1. V4GaGe3 (I4/mcm): DFT (LDA) energy of formation -0.2 eV per atom
2. KYO2 (R-3m): DFT-r2SCAN energy of formation -3.0 eV per atom
3. Ca2AgSi (Imma): DFT-r2SCAN energy of formation -0.4 eV per atom
4. InGe2TaO8 (C2/c): DFT-r2SCAN energy of formation -2.2 eV per atom
5. Ba3CaTe2S3 (P6_3/mcm): DFT-r2SCAN energy of formation -2.0 eV per atom
6. Al2V2Re2O15 (R-3): DFT-r2SCAN energy of formation -2.4 eV per atom
7. HgGa2SeS3 (P2): optB86b-vdW energy of formation -0.5 eV per atom
8. YBiO2Cl2 (P4mm): DFT-r2SCAN energy of formation -2.4 eV per atom
9. ordered Hg0.75Cd0.25 (P6_3/m): DFT-r2SCAN energy of formation 0.0 eV per atom
10. ordered Ga0.8Al0.2As (I-4): r2SCAN+rVV10 energy of formation -0.5 eV per atom
11. Heusler CuAuZn2 (Fm-3m): DFT-PBE energy of formation -0.1 eV per atom
12. rock salt AgF (Fm-3m): DFT-r2SCAN energy of formation -1.1 eV per atom [experimental value: formation enthalpy = -1.05 eV/atom (NaCl type, 298 K)]